Calculated properties

crystal  case  theory  remark  result
*CH3CH2I → *C2H5 + *I on Mo(110) predosed with oxygen to 10.7 atoms nm⁻²  surface cell area 1.12 nm²  harmonic transition-state theory on rev-vdW-DF2  this method missed its lab check on clean surfaces' barriers; the layer has a lower arrangement that the search missed; the barrier may be too high, as the path starts above the reactants' lowest state; the layer rearranges into a higher form than its reference, and a lower one may exist  decadic logarithm of the forward rate coefficient in s⁻¹ at 200 °C 3.9; decadic logarithm of the forward rate coefficient in s⁻¹ at 300 °C 5.5; decadic logarithm of the forward rate coefficient in s⁻¹ at 400 °C 6.7; common logarithm of the rate constant of the back reaction in s⁻¹ per site, at 300 °C and unit coverages -6.2
step H2O* → OH* + H* on p-cymene-precovered Ru(10-15) (0.6 p-cymene/nm²)  1.69 nm² cell, cymene: p-cymene  harmonic transition-state theory on r2SCAN+rVV10//rev-vdW-DF2  the same calculation in rev-vdW-DF2 missed its lab check on clean surfaces' barriers; the search may have missed a lower arrangement of the layer  decadic logarithm of the forward rate coefficient in s⁻¹ at 200 °C 7.0; decadic logarithm of the forward rate coefficient in s⁻¹ at 300 °C 8.0; decadic logarithm of the forward rate coefficient in s⁻¹ at 400 °C 8.7; common logarithm of the rate constant of the back reaction in s⁻¹ per site, at 300 °C and unit coverages -1.1
the reaction Si3H8* → SiH3SiHSiH3* + H* on Si-terminated tetragonal WSi2(112) precovered with 9.6 Si per nm²  1.24 nm² cell  harmonic transition-state theory on optB88-vdW//rev-vdW-DF2  the same calculation in rev-vdW-DF2 missed its lab check on clean surfaces' barriers  decadic logarithm of the forward rate coefficient in s⁻¹ at 200 °C 8.4; decadic logarithm of the forward rate coefficient in s⁻¹ at 300 °C 9.0; decadic logarithm of the forward rate coefficient in s⁻¹ at 400 °C 9.4; base-10 logarithm of the reactive sticking coefficient at 300 °C -0.6
reaction Al(CH3CH(CH2)CH3)2Cl* → Al(CH3CH(CH2)CH3)Cl* + CH3CH(CH2)CH3* on Al-terminated D023-ZrAl3(110)  -  harmonic transition-state theory on rev-vdW-DF2  this method missed its lab check on barriers; no saddle, as the path falls straight to the products  decadic logarithm of the forward rate coefficient in s⁻¹ at 200 °C 13.0; decadic logarithm of the forward rate coefficient in s⁻¹ at 300 °C 13.1; decadic logarithm of the forward rate coefficient in s⁻¹ at 400 °C 13.0; common logarithm of the rate constant of the back reaction in s⁻¹ per site, at 300 °C and unit coverages 9.6; base-10 logarithm of the reactive sticking coefficient at 300 °C 0.0
formation of SiH3* and SiH2* from SiH3SiH2* on the Si-terminated (110) face of Mo3Si precoated with silicon at 14.8 at./nm²  surface cell area 1.35 nm²  harmonic transition-state theory on r2SCAN+rVV10//rev-vdW-DF2  the same calculation in rev-vdW-DF2 missed its lab check on clean surfaces' barriers; the layer has a lower arrangement that the search missed  decadic logarithm of the forward rate coefficient in s⁻¹ at 200 °C 2.4; decadic logarithm of the forward rate coefficient in s⁻¹ at 300 °C 4.1; decadic logarithm of the forward rate coefficient in s⁻¹ at 400 °C 5.3
*Al(CH3)Cl2 → *AlCl2 + *CH3 on the Al-terminated (100) facet of NiAl  -  harmonic transition-state theory on RPBE//rev-vdW-DF2  -  decadic logarithm of the forward rate coefficient in s⁻¹ at 200 °C 5.7; decadic logarithm of the forward rate coefficient in s⁻¹ at 300 °C 6.8; decadic logarithm of the forward rate coefficient in s⁻¹ at 400 °C 7.6; common logarithm of the rate constant of the back reaction in s⁻¹ per site, at 300 °C and unit coverages 6.5; base-10 logarithm of the reactive sticking coefficient at 300 °C 0.0
reaction Al(N(CH3)2)3* → Al(N(CH3)2)2* + N(CH3)2* on Al-terminated RuAl(100) precovered with 1.9 tmm per nm²  1.61 nm² cell, tmm: trimethylenemethane  harmonic transition-state theory on rev-vdW-DF2  this method missed its lab check on clean surfaces' barriers; may be too fast, as any rise to the separated fragments isn't counted  decadic logarithm of the forward rate coefficient in s⁻¹ at 200 °C 5.6; decadic logarithm of the forward rate coefficient in s⁻¹ at 300 °C 6.9; decadic logarithm of the forward rate coefficient in s⁻¹ at 400 °C 7.8; log10 of the reactive sticking coefficient at 300 °C, neglecting site blocking by the layer 0.0
conversion of Ta(CH3O)3(NH2)* + H* to Ta(CH3O)2(NH2)* + CH3OH* on the N termination of ε-TaN(10-11)  -  harmonic transition-state theory on optB88-vdW//rev-vdW-DF2  the same calculation in rev-vdW-DF2 missed its lab check on barriers; a much lower path may exist; only an estimate, as no saddle converged  log₁₀(k1/s⁻¹), forward step, per site with θ = 1 for each adsorbed reactant, T = 200 °C -9.0; log₁₀(k1/s⁻¹), forward step, per site with θ = 1 for each adsorbed reactant, T = 300 °C -4.7; log₁₀(k1/s⁻¹), forward step, per site with θ = 1 for each adsorbed reactant, T = 400 °C -1.7; common logarithm of the rate constant of the back reaction in s⁻¹ per site, at 300 °C and unit coverages 9.5
CHCHCCHCHC(a) → CHCHCCHCH(a) + C(a) on the rhodium (100) surface  -  harmonic transition-state theory on rev-vdW-DF2  this method missed its lab check on barriers  decadic logarithm of the forward rate coefficient in s⁻¹ at 200 °C 5.7; decadic logarithm of the forward rate coefficient in s⁻¹ at 300 °C 7.0; decadic logarithm of the forward rate coefficient in s⁻¹ at 400 °C 7.9; common logarithm of the rate constant of the back reaction in s⁻¹ per site, at 300 °C and unit coverages 0.7
the reaction SiH3N(CH3)2* → N(CH3)2* + SiH3* on Co/Si-terminated CoSi(100) precovered with 0.6 iPr-dad per nm²  1.56 nm² cell, iPr-dad: 1,4-diisopropyl-1,4-diazabutadiene  harmonic transition-state theory on rev-vdW-DF2  this method missed its lab check on clean surfaces' barriers; it may split as it lands; only an estimate, as no saddle converged; may be too fast, as any rise to the separated fragments isn't counted  decadic logarithm of the forward rate coefficient in s⁻¹ at 200 °C 1.8; decadic logarithm of the forward rate coefficient in s⁻¹ at 300 °C 3.9; decadic logarithm of the forward rate coefficient in s⁻¹ at 400 °C 5.3
Cu(111): cyclo[CCH(O)CHCHCH]* → cyclo[C(O)CCHCHCH]* + H*  -  harmonic transition-state theory on RPBE//rev-vdW-DF2  -  decadic logarithm of the forward rate coefficient in s⁻¹ at 200 °C 9.5; decadic logarithm of the forward rate coefficient in s⁻¹ at 300 °C 10.2; decadic logarithm of the forward rate coefficient in s⁻¹ at 400 °C 10.7; common logarithm of the rate constant of the back reaction in s⁻¹ per site, at 300 °C and unit coverages 9.9
reaction ZrCpCl3* → Zr(cyclo[CCHCHCHCH])Cl3* + H* on Si-terminated ZrSi2(021) (axes c < a < b)  -  harmonic transition-state theory on optB88-vdW//rev-vdW-DF2  the same calculation in rev-vdW-DF2 missed its lab check on barriers; the barrier may be too low, as DFT didn't follow the whole path  decadic logarithm of the forward rate coefficient in s⁻¹ at 200 °C 0.9; decadic logarithm of the forward rate coefficient in s⁻¹ at 300 °C 3.0; decadic logarithm of the forward rate coefficient in s⁻¹ at 400 °C 4.4; common logarithm of the rate constant of the back reaction in s⁻¹ per site, at 300 °C and unit coverages -0.2; base-10 logarithm of the reactive sticking coefficient at 300 °C -1.9
reaction Ti(cyclo[CCHCHCHCH])(N(CH3)2)3* → Ti(N(CH3)2)3* + cyclo[CCHCHCHCH]* on Si/Ti-terminated C54-TiSi2(131) (axes a < b < c)  -  harmonic transition-state theory on rev-vdW-DF2  this method missed its lab check on barriers; an adsorbate's ring lies on the surface, and has nearly left its metal; the barrier may be too low, as DFT didn't follow the whole path  decadic logarithm of the forward rate coefficient in s⁻¹ at 200 °C 8.1; decadic logarithm of the forward rate coefficient in s⁻¹ at 300 °C 9.1; decadic logarithm of the forward rate coefficient in s⁻¹ at 400 °C 9.8
the reaction CoH(PF3)3* → CoH(PF3)2* + PF3* on Co/Si-terminated CoSi2(110)  -  harmonic transition-state theory on optB88-vdW//rev-vdW-DF2  the same calculation in rev-vdW-DF2 missed its lab check on barriers  decadic logarithm of the forward rate coefficient in s⁻¹ at 200 °C 6.0; decadic logarithm of the forward rate coefficient in s⁻¹ at 300 °C 7.3; decadic logarithm of the forward rate coefficient in s⁻¹ at 400 °C 8.3; common logarithm of the rate constant of the back reaction in s⁻¹ per site, at 300 °C and unit coverages 1.6
reaction Al(dmap)(CH3)* → Al(CH3)* + dmap* on Al/Cu-terminated θ-CuAl2(101)  dmap: 1-dimethylamino-2-propoxide  harmonic transition-state theory on RPBE//rev-vdW-DF2  -  decadic logarithm of the forward rate coefficient in s⁻¹ at 200 °C 0.6; decadic logarithm of the forward rate coefficient in s⁻¹ at 300 °C 2.9; decadic logarithm of the forward rate coefficient in s⁻¹ at 400 °C 4.6; common logarithm of the rate constant of the back reaction in s⁻¹ per site, at 300 °C and unit coverages 6.5
reaction Ir(MeCp)(chd)* + O* → Ir(cyclo[CH2CHCHCHCHCH])(MeCp)* + OH* on Ir(211) precovered with 7.7 O per nm²  1.82 nm² cell, chd: 1,3-cyclohexadiene  harmonic transition-state theory on r2SCAN+rVV10//rev-vdW-DF2  the same calculation in rev-vdW-DF2 missed its lab check on clean surfaces' barriers; an adsorbate's ring lies on the surface, and has nearly left its metal; an adsorbed state may be short-lived; the barrier may be far too high, as the path may not begin at the reactant's lowest pose; may be too fast, as any rise to the separated fragments isn't counted  log₁₀(k1/s⁻¹), forward step, per site with θ = 1 for each adsorbed reactant, T = 200 °C 0.9; log₁₀(k1/s⁻¹), forward step, per site with θ = 1 for each adsorbed reactant, T = 300 °C 2.7; log₁₀(k1/s⁻¹), forward step, per site with θ = 1 for each adsorbed reactant, T = 400 °C 4.0
surface reaction Si3H8(ads) → SiH3SiH2SiH2(ads) + H(ads) on Ni/Si-terminated NiSi(111) initially covered with CO at 8.6 per nm²  surface cell area 1.16 nm²  harmonic transition-state theory on rev-vdW-DF2  this method missed its lab check on clean surfaces' barriers; the surface itself rearranges; the layer rearranges into a higher form than its reference, and a lower one may exist; the saddle is mainly another motion than the bond's breaking  decadic logarithm of the forward rate coefficient in s⁻¹ at 200 °C 1.0; decadic logarithm of the forward rate coefficient in s⁻¹ at 300 °C 3.0; decadic logarithm of the forward rate coefficient in s⁻¹ at 400 °C 4.3; common logarithm of the rate constant of the back reaction in s⁻¹ per site, at 300 °C and unit coverages -0.2; log10 of the reactive sticking coefficient at 300 °C, neglecting site blocking by the layer -10.2
Mo(cyclo[CCHCHCHCHCH])(C6H6)* → Mo(C6H6)* + cyclo[CCHCHCHCHCH]* on Si-terminated Mo5Si3(110)  -  harmonic transition-state theory on rev-vdW-DF2  this method missed its lab check on barriers  decadic logarithm of the forward rate coefficient in s⁻¹ at 200 °C 5.5; decadic logarithm of the forward rate coefficient in s⁻¹ at 300 °C 6.7; decadic logarithm of the forward rate coefficient in s⁻¹ at 400 °C 7.6; common logarithm of the rate constant of the back reaction in s⁻¹ per site, at 300 °C and unit coverages 1.0
the reaction HBr* → Br* + H* on Si-terminated tetragonal MoSi2(112) precovered with 6.5 Br per nm²  1.24 nm² cell  harmonic transition-state theory on optB88-vdW//rev-vdW-DF2  the same calculation in rev-vdW-DF2 missed its lab check on clean surfaces' barriers; the surface itself rearranges; the layer has a lower arrangement that the search missed  decadic logarithm of the forward rate coefficient in s⁻¹ at 200 °C 7.9; decadic logarithm of the forward rate coefficient in s⁻¹ at 300 °C 8.6; decadic logarithm of the forward rate coefficient in s⁻¹ at 400 °C 9.1
reaction SiH3CH3* → CH3* + SiH3* on Si-terminated TaSi2(10-12) precovered with 7.9 CH3O per nm²  surface cell area 1.53 nm²  harmonic transition-state theory on RPBE//rev-vdW-DF2  the surface itself rearranges; the layer rearranges into a lower form than its reference; an adsorbed state may be short-lived; it may split as it lands; the layer has a lower arrangement that the search missed; the barrier may be too high, as the path starts above the reactants' lowest state; counts from the reactant's rearranged layer; the top may be too high, as its layer is in a higher form than the reactant's; the search may have missed a lower arrangement of the layer; may include a further rebuilding of the surface; the reactant is unbound in this method, so this means little  decadic logarithm of the forward rate coefficient in s⁻¹ at 200 °C -43.4; decadic logarithm of the forward rate coefficient in s⁻¹ at 300 °C -34.0; decadic logarithm of the forward rate coefficient in s⁻¹ at 400 °C -27.5
the reaction BF* → B* + F* on Pt(111)  -  harmonic transition-state theory on RPBE//rev-vdW-DF2  -  decadic logarithm of the forward rate coefficient in s⁻¹ at 200 °C -21.1; decadic logarithm of the forward rate coefficient in s⁻¹ at 300 °C -15.2; decadic logarithm of the forward rate coefficient in s⁻¹ at 400 °C -11.0; common logarithm of the rate constant of the back reaction in s⁻¹ per site, at 300 °C and unit coverages 9.2
splitting of surface-bound C2H2 into surface-bound CHC and H on the Al/Rh-terminated (110) face of RhAl already carrying 15.8 adsorbed aluminum atoms per square nanometer  surface cell area 1.01 nm²  harmonic transition-state theory on rev-vdW-DF2  this method missed its lab check on clean surfaces' barriers; the surface itself rearranges  decadic logarithm of the forward rate coefficient in s⁻¹ at 200 °C -3.6; decadic logarithm of the forward rate coefficient in s⁻¹ at 300 °C -0.6; decadic logarithm of the forward rate coefficient in s⁻¹ at 400 °C 1.4; base-10 logarithm of the reactive sticking coefficient at 300 °C -0.6